Calculated properties

PBEsol gives CaMg3P2N6 in P1 a static dielectric constant of 10.1. PBEsol predicts that CuLu3O6 in P-1 has a theoretical smallest direct gap of 0.810 eV. r2SCAN predicts that ordered KSe0.5S0.5 in P6_3mc (+4.5% biaxial strain in the (0001) plane) has a strain normal to the (0001) plane of -3.464 %. r2SCAN predicts that AlHfNb in Imma has a volume of 18.9 Å³/atom. PBE0 gives ordered MgSe0.5Te0.5 in I-42d a theoretical smallest direct gap of 3.843 eV. SCAN+rVV10 gives ZnPd2MgLa in I-4m2 a density of states within about 0.2 eV of the Fermi level of 0.457 states/eV per atom. r2SCAN gives NaAcTe2 in P63/mmc a formation energy of -1.64 eV/atom. r2SCAN gives LaYCu2S4 in P-3m1 a hole mass (harmonic mean over directions) of 0.757 m_e. PBEsol+D3(BJ)-ATM gives Al2Se5 in I4/m (-1% biaxial strain in the (001) plane) an energy relative to the unstrained cell of 1.185 meV/atom and a mean in-plane stress, positive in tension of -0.889 GPa. PET-OMat-S+D3(BJ) (machine-learned potential) predicts that Cd3Mg2S3Te2 in R3m (+1.6% uniaxial strain along [11-20], other dimensions held) has a lowest optical phonon at the zone centre (negative if imaginary) of 22.10 cm⁻¹. r2SCAN gives In2Ga3P4Sb in Cm a density of 4.759 g/cm³, a mean distance to the nearest neighbour of 2.427 Å, a lattice constant a of 13.40 Å, a lattice constant b of 4.077 Å, a lattice constant c of 9.983 Å and a β of the conventional cell of 118.9 °. r2SCAN gives In5AlP4Bi2 in P3m1 a lowest optical phonon at the zone centre (negative if imaginary) of 16.75 cm⁻¹. MS1 predicts that MgGa2Te4 in I-4 has a volume of 33.1 Å³/atom. HSE06 predicts that GaInPAs in P222_1 has a lattice constant a of 5.775 Å, a lattice constant b of 5.819 Å, a lattice constant c of 5.771 Å, a density of 4.974 g/cm³, a mean distance to the nearest neighbour of 2.461 Å and a mean distance from As to its 4 nearest neighbours of 2.536 Å. rMS-RPBEl gives Sr2Zn4AlInSi2 in C2 a formation energy of -0.26 eV/atom. r2SCAN+rVV10 gives AgNiMg2 in Fm-3m a density of states within about 0.2 eV of the Fermi level of 0.419 states/eV per atom, a mean Fermi velocity of 8.165 10⁵ m/s, a Drude plasma energy (mean over directions) of 7.125 eV and a resistivity times mean free path, ρλ (mean over directions) of 8.531 10⁻¹⁶ Ω m².